Calculations on TaW3Mo3 intermetallic (Cm, No. 8) (ε_biax = -0.5% in the (001) plane) with PBE yield an average DOS within approximately ±0.2 eV of the Fermi level of 0.454 states/eV per atom, an energy difference ΔE with respect to the unstrained lattice of 1.319 meV/atom and an average of the two in-plane principal stresses (tension taken as positive) of -2.279 GPa.